a mean-field microkinetic model on RPBE//rev-vdW-DF2 (worse than guessing on published processes) gives thermal ALD of NbSi<sub>2</sub> on Si-terminated NbSi<sub>2</sub>(10-12) using NbI<sub>5</sub> and then SiH<sub>3</sub>Cl (doses: 10 Pa for 2 s then 100 Pa for 10 s, with 5 s purges) (remark: this model missed its lab check; saturation is unsure, as dense layers rebuild the surface; etching; that may be false, as this functional puts deposition too far uphill) a net areal density of Nb atoms added per cycle at 100 °C of -0.78 atoms/nm² and a net areal density of Si atoms added per cycle at 100 °C of -1.6 atoms/nm².